r²SCAN+rVV10 gives ferroelectric orthorhombic (Pca2_1) HfO2(111) sandwiched between short-circuited N-terminated VN(111) electrodes (6 cation planes thick, rock-salt VN strained to fit the film, abrupt single-domain model, polarization counted from cubic fluorite, at the interface that the polarization points away from) (remark: not checked against measurements; the electrode is strained by up to 7.3%; an electrode reconstructed) a number of contacts per unit area between film O and electrode V atoms of 4.5 per nm², a shortest contact distance between film O and electrode V atoms of 1.84 Å, a mean separation of film O and electrode V atoms in contact across the interface of 1.94 Å, a number of contacts per unit area between film Hf and electrode N atoms of 2.2 per nm², a shortest contact distance between film Hf and electrode N atoms of 2.82 Å and a mean separation of film Hf and electrode N atoms in contact across the interface of 2.82 Å.